Computed values

- AlSb [F-43m], antiphase boundary on (110), under 3% compressive strain along the plane's normal, counting the work against that constant stress: r2SCAN excess volume per unit fault area, ΔV/A 0.048 Å
- TiC [No. 225], coherent (111) twin boundary with cations at the boundary plane: r2SCAN (remark: rough) excess volume per unit fault area, ΔV/A -0.02 Å